Simulation summary

tetragonal Li2BeI4 (lithium beryllium iodide) [I-42m], (001) slab by r²SCAN+rVV10 → surface energy 0.25 J/m²
orthorhombic SiS2 [Ibam] by r²SCAN → density 1.92 g/cm³, cohesive energy 4.28 eV/atom [lab value: density = 2020 kg/m³ (298 K), cohesive energy = 4.21 eV per atom (heats of formation)]
monoclinic Fe5Ga2Si (iron gallium silicide) [C2/m] by r²SCAN → density 7.51 g/cm³, energy above competing phases 105 meV/atom, cohesive energy 4.27 eV/atom, states at Fermi level 0.49 per eV per atom
Rh3In2S2 shandite by r²SCAN → energy of formation -0.62 eV per atom